DFT results

compound	theory	volume per atom [Å3/atom]
MgZn2-type Tc$_2$Dy	DFT-r2SCAN	18.2